At the r²SCAN level, CdGa4As4S [Cm] shows a volume per atom of 23.2 Å³ per atom.

According to r²SCAN, tetragonal Ti2In [I4/mmm, #139] has a ΔHf of -0.23 eV atom⁻¹.